Calculated properties

According to DFT-r2SCAN, a neutral Mg vacancy (site 1 of 3) in SrMg6Al2 (P4/mmm) (72-atom cell) has a mean outward shift of the defect site's first shell of neighbours of -0.012 Å and a largest shift of a host atom of 0.094 Å.
At the DFT-PBEsol level, a (10-10)-oriented Sn2AlPd6 surface (P-62m) (slab thickness = 12.1 Å) shows a surface energy of 1.40 J/m2.
According to DFT-PBEsol, MoNb3Ta2 (Amm2) has a volume of 17.1 Å³/atom.
At the DFT-r2SCAN level, a (010)-oriented HgCdSe2 surface (Cm) (slab thickness = 8.7 Å) shows an ionization energy of 5.76 eV.
At the DFT-r2SCAN level, a (100)-oriented Ca2SrBaSb2O surface (I4mm) (slab thickness = 4.8 Å) shows a surface energy of 0.74 J/m2.
According to r²SCAN+rVV10, a neutral As vacancy (site 1 of 3) in In3Al2As5 (C2/m) (30-atom cell, from the pure elements) has a formation energy of 0.23 eV.
At the DFT-r2SCAN level, a neutral Cu monovacancy (site 3 of 3) in Zn6Cu5Pt (Immm) (36-atom host supercell, chemical potentials taken from the elemental phases) (remark: doubtful: it relaxed to a cell whose proportions differ from the given one's by over 8%) shows a formation energy of 0.49 eV.
According to DFT-PBEsol, a (100)-oriented MoTa5 surface (C2/m) (slab thickness = 9.8 Å) has a density of states within about 0.2 eV of the Fermi level of 1.000 states/eV per atom.
At the r²SCAN-L level, Al4NiCoRu2 (Cmmm) shows a density of states within about 0.4 eV of the Fermi level of 0.342 states/eV per atom.
According to r²SCAN+D3(BJ), a neutral La monovacancy in Al2Ga2YLa (P-3m1) (24-atom host supercell, chemical potentials taken from the elemental phases) has a formation energy of 4.59 eV.
At the DFT-PBEsol level, InNi8 (I4/mmm) shows a net magnetic moment of 0.35 μB/atom.
At the DFT (LDA) level, a (100)-oriented SnAu3In surface (Pmmn) (slab thickness = 7.4 Å) (remark: doubtful: it includes the strain energy of another functional's geometry) shows a surface energy of 0.84 J/m2.
According to DFT-HSE06, S substituting for O in SrCu2O4 (I41/a) (1 in 16) has a substitution energy of 2.08 eV.
At the DFT-PBEsol level, a neutral S vacancy (site 2 of 3) in FeMn2S4 (Cm) (28-atom cell, from the pure elements) shows a formation energy of 2.70 eV.
At the DFT-PBEsol level, PdRhLa2Ge4 (Amm2) (remark: without LO-TO splitting) shows a highest zone-center phonon frequency of 248 cm-1.
According to DFT-PBEsol, Ga3RhY2 (P6_3/mmc) has a density of states within about 0.4 eV of the Fermi level of 0.637 states/eV per atom, a shear modulus (Hill average) of 61.13 GPa, a Young's modulus (Hill average) of 153.5 GPa, an elastic constant C11 of 164.3 GPa, an elastic constant C12 of 64.29 GPa and an elastic constant C13 of 68.72 GPa.
According to DFT-HSE06, Co5MnPdFe2 (Cm) has a density of states within about 0.4 eV of the Fermi level of 0.326 states/eV per atom, a spin polarisation near the Fermi level of -36.07 % and a largest spin moment on one atom of 3.725 μB.
According to N12, Cd3PbSe4 (Pm) (remark: doubtful: it includes the strain energy of another functional's geometry) has a formation energy of -0.44 eV/atom.
At the SCAN level, a (001)-oriented beta-osmium tetraphosphide surface (P-1) (slab thickness = 18.7 Å) shows an ionization energy of 5.37 eV.
At the DFT-HSE06 level, a neutral vanadium monovacancy (14-fold site) in V5B2Ge (I4/mcm) (32 atoms/cell) shows a density of states within about 0.4 eV of the Fermi level of 0.332 states/eV per atom.
At the OFR2 level, neutral antisite Zr on the Ti sublattice (site 5 of 5) in Ti6Zr2Si7Ge (Cm) (32 atoms/cell) shows a density of states within about 0.4 eV of the Fermi level of 0.386 states/eV per atom.
At the DFT-r2SCAN level, a (100) slab of V3C (t ≈ 8 Å, outermost V atoms replaced with Nb) shows a work function of 4.54 eV.
At the r²SCAN+rVV10 level, Al on the Ge site in Sc2GeSe4 (I4_1/amd) (on 1 of 4 sublattice sites) shows a substitution energy of -1.35 eV.
According to DFT-PBEsol, a (100)-oriented Cu2Pt2Y surface (I4/mmm) (slab thickness = 3.7 Å) has a work function of 4.25 eV.